First-principles data

r²SCAN+rVV10 gives amorphous 37Al2O3·34.2BaO·21.9SiO2·6.8ZrO2 (remark: a learned potential made the glass; this method failed its lab check; its conductivities tend to be low) a Allen-Feldman thermal conductivity at 300 K of 0.682 W/(m K) and a thermal diffusivity at 300 K of 0.351 mm²/s.
r²SCAN+rVV10 gives amorphous Al0.65Ca0.19B0.16O1.302N0.069 (remark: a learned potential made the glass; this method failed its lab check; its conductivities tend to be low) a Allen-Feldman thermal conductivity at 300 K of 1.09 W/(m K) and a thermal diffusivity at 300 K of 0.483 mm²/s.
r²SCAN+rVV10 predicts that amorphous 63ZnO·21.9In2O3·15.1Ga2O3 (remark: a learned potential made the glass; this method failed its lab check; its conductivities tend to be low) has a Allen-Feldman thermal conductivity at 300 K of 0.767 W/(m K) and a thermal diffusivity at 300 K of 0.295 mm²/s.
r²SCAN+rVV10 predicts that amorphous Si0.62Ca0.38O1.138N0.321 (remark: a learned potential made the glass; this method failed its lab check; its conductivities tend to be low) has a Allen-Feldman thermal conductivity at 300 K of 0.872 W/(m K) and a thermal diffusivity at 300 K of 0.439 mm²/s.